Simulation summary

With ωB97X-D3(BJ), we obtain for gaseous ZrCl3(NEt2) (name: trichloro(diethylamido)zirconium) a largest angle subtended at Zr by Cl and N of 108 degrees.

Calculations on an O atom (neighbours In at 2.06 Å (which has 5 O), In at 2.13 Å (6 O), In at 2.15 Å (5 O); 2.97 Å from the defect) at an O vacancy (charge +2; the missing O was bonded to 1 In and 2 Ga; nearest metals In at 2.1 Å, Ga at 2.6 Å, Ga at 2.7 Å, Zn at 3.2 Å and In at 3.3 Å) in amorphous indium gallium zinc oxide with an atomic ratio of In:Ga:Zn = 2:1:1 with r2SCAN with half a core hole (remark: such values missed their lab check; a learned potential made the glass) yield an oxygen K-edge absorption threshold shift ΔE relative to the same atom in the absence of the defect of -0.38 eV and an O K-edge XAS spectral centroid relative to that of the same atom in the absence of the defect of -0.11 eV.

Calculations on a Ga atom (with a share of the trapped electrons; neighbours O at 1.80, 1.81 and 1.83 Å; nearest metal Zn at 3.08 Å; 2.48 Å from the defect) at an O vacancy (charge 0; the missing O was bonded to 1 Ga and 3 Zn; nearest metals Zn at 1.4 Å, Zn at 1.6 Å, Zn at 2.0 Å, Ga at 2.5 Å and Zn at 2.9 Å) in amorphous In-Ga-Zn oxide (In:Ga:Zn = 1:3:6) with r²SCAN (remark: not checked against measurements; a learned potential made the glass; with the core hole its sign may differ) yield a ΔE_B(Ga 1s, initial state) with respect to the pristine-film Ga average of 0.95 eV and an initial-state ΔBE(Ga 1s) vs. the same atom without the defect of 0.83 eV.

With r2SCAN+rVV10, we obtain for polar orthorhombic (Pca21) HfO2 with Gd on 12.5% of the cation sites and compensating vacancies on 3.12% of the O sites ((111) film at +2% biaxial strain, one quasi-random Hf28Gd4O62 cell) an effective number of nearest neighbors of Gd of 6.7, a mean bond length around Gd of 2.329 Å, an effective number of nearest neighbors of Hf of 6.4, a mean bond length around Hf of 2.131 Å, an effective number of nearest neighbors of O of 3.3 and a mean bond length around O of 2.147 Å.

With r2SCAN with semicore states, we obtain for an O atom (bonded to 2 Ga and 2 Zn at 1.90 to 2.14 Å) in amorphous indium gallium zinc oxide with an atomic ratio of In:Ga:Zn = 1:3:2 (quenched sample no. 1, free of defects) (remark: such values missed their lab check; a learned potential made the glass) a C_Q(¹⁷O) of -3.05 MHz.

Calculations on an O atom (bonded to 1 Ga and 3 Zn; 3.66 Å from the defect) at an O vacancy (charge +2; the missing O was bonded to 1 In, 1 Ga and 2 Zn; nearest metals Ga at 2.0 Å, Zn at 2.1 Å, Zn at 2.6 Å, In at 2.7 Å and Zn at 3.2 Å) in amorphous In-Ga-Zn oxide (In:Ga:Zn = 1:1:4) with LAK on r2SCAN geometries (remark: such values missed their lab check; a learned potential made the glass; includes a lasting rearrangement of the glass) yield a C_Q(¹⁷O) of 2.00 MHz.

Calculations on the reaction SiH3SiH2SiH2* → SiH2SiH2* + SiH3* on Si-terminated NiSi2(111) with r2SCAN+rVV10//rev-vdW-DF2 (remark: not checked against measurements) yield a reaction energy with each species adsorbed separately of -1.06 eV.

With r²SCAN, we obtain for a substitutional chromium impurity at the germanium site (CrGe) in zinc-blende GeSi an unpaired electron number in the q = 0 state of 2, an unpaired electron number in the q = -1 state of 3, a μ_Cr in the PAW sphere at defect charge state q = 0 of 2.55 μ_B and a μ_Cr in the PAW sphere at defect charge state q = -1 of 2.74 μ_B.